According to LAK on r2SCAN geometries, a Ga atom (bonded to 4 O; 3.70 Å from the defect) at interstitial H (charge -1; as H on metal; nearest metals Ga at 1.5 Å, Ga at 2.5 Å, Ga at 2.6 Å, Zn at 3.2 Å and Ga at 3.4 Å) in amorphous InGaZnO4 with a low mass density of 5.53 g cm⁻³ (remark: such values missed their lab check; a learned potential made the glass; usually not the lowest form at this charge; includes a lasting rearrangement of the glass) has a quadrupole coupling C_Q of ⁷¹Ga of 16.8 MHz.